DFT results

| Crystal | Space group | Case | Method | Remark | ΔE$_{sub}$ [eV] |
|---|---|---|---|---|---|
| tantalum aluminum silicide (Ta$_{4}$AlSi) | I422, no. 97 | Mo$_\text{Ta}$, 1 in 16 | DFT-HSE06 | - | 0.57 |
| beta-SeO2 | Pmc21 | Cu substituting for Se (site 1 of 2), 1 in 16 | rVV10 | doubtful: the cell's symmetry or starting geometry may have kept it from a lower structure | 2.77 |
| zirconium titanium nitride (Zr$_{5}$TiN$_{6}$) | P-3m1, no. 164 | Hf$_\text{Ti}$, 1 in 4 | BEEF-vdW | doubtful: it includes the strain energy of another functional's geometry | -0.33 |
| Cu3Au-type TiIr$_{3}$ | - | Pt$_\text{Ti}$, 1 in 8 | DFT (LDA) | doubtful: it includes the strain energy of another functional's geometry | 3.60 |